crystal & space group & case & theory & remark & result & expt. \\
\hline
Sn4S3Se4Te & Pm & neutral S vacancy (site 1 of 3), 24-atom cell & r2SCAN+D3(BJ) & - & calculated energy gap between occupied and unoccupied states 0.000 eV & - \\
Sc2NiIn2Sn4 & Cmmm & (100) surface, 8.5 Å film & PBEsol & - & workfunction 4.2 eV & - \\
ScBa2AsO6 & #225 & N_O defect, 1 of 24 replaced & SevenNet-0+D3(BJ) (machine-learned potential) & - & substitution energy E_sub 4.5 eV & - \\
Ga3ZnAu4La2 & #21 & Zr_La defect, 1 of 6 replaced & r2SCAN & - & near-Fermi-level density of states (DOS, window half-width ≈ 0.4 eV) 0.515 states/eV per atom & - \\
FeCo2Ni2 & I4mm & (110) surface, 3.5 Å film & HSE06 & - & near-Fermi-level density of states (DOS, window half-width ≈ 0.2 eV) 0.188 states/eV per atom; near-E_F spin polarization 13.62 %; maximum local spin moment 3.358 Bohr magnetons & - \\
Mo4N3 & #44 & O_N defect (site 2 of 2), O doping level: 16.7% & HSE06 & - & near-Fermi-level density of states (DOS, window half-width ≈ 0.4 eV) 0.290 states/eV per atom & - \\
Ir2PrGe2 & #129 & - & PBEsol & - & volume per atom 18 Å^3/atom & - \\
ScCl & #166 & free-standing 2D crystal, 3L & rVV10 & - & calculated VBM–CBM gap 0.0 eV & - \\
Ru2NiCuAl4 & I4mm & - & PBEsol & - & stiffness matrix element C33 217.7 GPa; stiffness matrix element C44 121.8 GPa; Poisson's ratio (Hill) 0.295; aggregate compressional wave velocity V_P 6.541 km/s; transverse wave speed c_T in a polycrystalline solid 3.525 km/s; Debye temperature Θ_D from the average sound velocity 501.3 K & - \\
antifluorite Mg2Ge & - & - & r2SCAN & - & a-axis lattice constant 6.354 Å & a = 6.38 Å (300 K) \\
Al3GaP2As2 & #160 & F_i (q = 0) defect, 32-atom cell, chemical potentials of the pure elements & r2SCAN & - & formation energy E_f -1.9 eV & - \\
NiSnSb & Pmn21 & (110) surface, 8.7 Å film & HSE06 & doubtful: it includes the strain energy of another functional's geometry & surface energy 0.7 J/m² & - \\
(10-10) wurtzite BP surface & - & slab thickness = 8.3 Å & PET-MAD-S 1.6 (machine-learned potential) & - & surface energy 1.7 J/m² & - \\
Zr3C2S & #194 & N_C defect, 1 of 16 replaced & HSE06 & - & substitution energy E_sub -1.2 eV & - \\
CoTeBr & #59 & free-standing 2D crystal, 1 ML & MVS & - & workfunction 6.1 eV & - \\
(100) Pd7Ti surface & #139 & slab thickness = 5.8 Å & r2SCAN & - & near-Fermi-level density of states (DOS, window half-width ≈ 0.2 eV) 0.848 states/eV per atom & - \\
Ni7Pt2Fe3 & #115 & Co_Fe defect (next to 8 Ni and 4 Pt), Co doping level: 8.33% & r2SCAN & doubtful: the differences between the cells may be largely numerical noise or rounding & avg. dopant–NN distance (12 neighbors) 2.578 Å & - \\
(001) Nb2Ta8Zr surface & #12 & slab thickness = 14.3 Å & HSE06 & - & near-Fermi-level density of states (DOS, window half-width ≈ 0.2 eV) 0.926 states/eV per atom & - \\
(110) Ni5Co surface & #123 & slab thickness = 3.5 Å & r2SCAN & - & workfunction 4.9 eV & - \\
MnY2S4 & #36 & V_Y (q = 0) defect (7-fold site), 28-atom cell, chemical potentials of the pure elements & r2SCAN+rVV10 & not the ground state & formation energy E_f 7.7 eV & - \\
InSc8S4 & #87 & V_S (q = 0) defect, calculated in a cell of 26 atoms & HSE06 & - & near-Fermi-level density of states (DOS, window half-width ≈ 0.4 eV) 0.501 states/eV per atom & - \\
BiInMg14 & #123 & Bi_Mg (q = 0) defect (site 3 of 5), calculated in a cell of 32 atoms & LDA & - & near-Fermi-level density of states (DOS, window half-width ≈ 0.4 eV) 0.389 states/eV per atom & - \\
(11-20) CrRbSe2 surface & #166 & slab thickness = 5.7 Å & PBEsol & doubtful & workfunction 3.1 eV & - \\
(100) AlZn2MgCa surface & #119 & slab thickness = 6.3 Å & r2SCAN & - & near-Fermi-level density of states (DOS, window half-width ≈ 0.2 eV) 0.560 states/eV per atom & - \\
AgZnGaTe3 & Cm & (010) surface, 8.7 Å film & r2SCAN & - & ionisation energy 5.3 eV & - \\
(100) CuRu2O6 surface & #136 & slab thickness = 9.0 Å & vdW-DF & doubtful: it includes the strain energy of another functional's geometry & surface energy 1.1 J/m² & - \\
(010) Sc3AsTe surface & #11 & slab thickness = 3.9 Å & LDA & - & workfunction 3.5 eV & - \\
kotulskite (PdTe) & P63/mmc & Mg substituting for Pd, 1 in 16 & r2SCAN & - & substitution energy E_sub -0.8 eV & - \\
AlAuTa2 & #71 & Pt_Au defect, 1 of 9 replaced & HISS & - & near-Fermi-level density of states (DOS, window half-width ≈ 0.4 eV) 0.431 states/eV per atom & - \\
GdCu2Ge2 & I4/mmm & (100) surface, 4.0 Å film & HSE03 & - & magnetization M 1.4 Bohr magnetons per atom & - \\
In6TeS3Se2 & P3m1 & As substituting for S (site 2 of 3), 1 in 9 & r2SCAN+rVV10 & - & substitution energy E_sub 1.7 eV & - \\
thortveitite-type Sc2Ge2O7 & - & vanadium substituting for Ge, 1 of 6 replaced & optB88-vdW & doubtful: it includes the strain energy of another functional's geometry & substitution energy E_sub -2.9 eV & - \\